DFT results

PBEsol predicts that Ni$_{9}$MnFe$_{2}$ (Cmmm, no. 65) has a volume of 10.7 Å³ per atom.